Compound & Symmetry & Case & Functional & Remark & Equilibrium activation energy of diffusion by P vacancies, from its most stable site (Mo-rich) [eV] & Equilibrium activation energy of diffusion by P vacancies, from its most stable site (P-rich) [eV] \\
\hline
MoP & P-6m2, No. 187 & Cd impurity, rich limits set by the pure elements or spontaneous vacancies, ignoring other compounds & RPBE on r2SCAN geometries & the same calculation in r2SCAN missed its lab check & 3.19 & 5.89 \\